Crystal; Case; Method; Bader net atomic charge on the reacting Hf atom, transition state [e]; Bader net atomic charge on the reacting W atom, transition state [e]; Bader net atomic charge on the reacting N atom, transition state [e]; Bader net atomic charge on the reacting O atom, transition state [e]; Bader net atomic charge on the reacting H atom, transition state [e]
hydroxylated m-HfO₂(1̄11) (2.3 terminal OH nm⁻², 2.3 bridging OH nm⁻²); "reaction O-W(NtBu)2(NMe2)* + H2O → O-W(NtBu)2(OH)* + HNMe2 (co-reactant's ligand exchange; following O-H* + W(NtBu)2(NMe2)2 → O-W(NtBu)2(NMe2)* + HNMe2; the grafted W is bonded to two O of the surface), slab model with a 1.31 nm² lateral cell"; r²SCAN+rVV10; 2.71; 2.68; -1.22; -1.24; 0.62